Simulation summary

NaTlCr4O8 (Pmmn) was studied in PBE+U, where its average volume per atom equals 12.5 Å³ per atom.